Calculated properties

Compound  Case  Theory  Remark  Result
the aqueous cleavage of the Ge-N bond of GeF3-NHGe(OH)3 (a cluster model of the oxidised surface of a nitride of Ge) by HF with H3O⁺  3 further explicit waters, etchant at 1 mol/L, its parts already together, associative path  LC-ωPBE-D3(BJ)/SMD//B3LYP-D4  this method missed its lab check; in ωB97M-V/SMD it lies below a neighboring minimum, so is no barrier from that side  Gibbs energy of the first transition state relative to the separated reactants (Ge-O forms, 25 °C) 28.6 kJ/mol
aqueous Ge-O scission with H$_{3}$PO$_{4}$ as the etching species (Ge(OH)-OGeOH cluster for GeO)  3 further explicit waters, etchant at 1 mol/L, associative path  r²SCAN-D4/SMD//B3LYP-D4  this method missed its lab check; no saddle was found, so a constrained structure stands in for it  Gibbs energy of the first transition state relative to the separated reactants (Ge-O forms, 25 °C) 7.0 kJ/mol; Gibbs energy of the third transition state relative to the separated reactants (Ge-O forms and Ge-O breaks, 25 °C) -6.8 kJ/mol
In–N bond oxidation in In(OH)$_{2}$(H$_{2}$O)-NH$_{2}$ (InN cluster model) by aqueous H$_{2}$O$_{2}$  3 further explicit waters, etchant at 1 mol/L, multistep oxidation  r²SCAN-D4/SMD//B3LYP-D4  this method missed its lab check; includes the metal's uptake of water; the metal may hold too few waters  Gibbs energy of the first transition state relative to the separated reactants (In-O forms and H transfer, 25 °C) -2.2 kJ/mol
aqueous-phase Si–O bond cleavage of Si(NH$_{2}$)$_{2}$(OH)–OSiH$_{3}$ (silicon oxynitride cluster) by HF alongside H$_{3}$PO$_{4}$  3 further explicit waters, etchant at 1 mol/L, its parts already together, associative path  r²SCAN-D4/SMD//B3LYP-D4  this method missed its lab check; no saddle was found, so a constrained structure stands in for it  Gibbs energy of the first transition state relative to the separated reactants (Si-F forms, 25 °C) -6.0 kJ/mol